DFT results

| Compound | Case | Method | Bonded O–H distance [Å] | Bonded O–Si distance [Å] | O–Ta bond length to the adsorbate [Å] | Donated H-bond length (H···O) [Å] |
|---|---|---|---|---|---|---|
| (101) surface of α-cristobalite SiO$_2$ with a single-silanol density of 4.9 nm⁻² | surface O atom (bonded to H and Si, and to Ta of the adsorbate; donating an H bond to O; 0.1 Å below the adsorbate-free surface's top heavy atom) beside intact adsorbed Ta(OEt)5, coverage 0.61 × 10¹⁴ cm⁻² | r2SCAN+rVV10 | 1.00 | 1.65 | 2.29 | 1.72 |